Computed values

TaNiAl₆ in C2
functional: PBEsol
DOS within ~0.4 eV of E_F: 0.343 states/eV per atom

Sc₅RhIn₄ in P4/mmm
functional: PET-OMat-S (machine-learned potential)
second-order elastic constant C44: 57.03 GPa
ν_VRH: 0.290
polycrystalline longitudinal elastic wave velocity v_l: 4.457 km s⁻¹
isotropic aggregate V_S: 2.425 km s⁻¹
θ_D^el: 289.8 K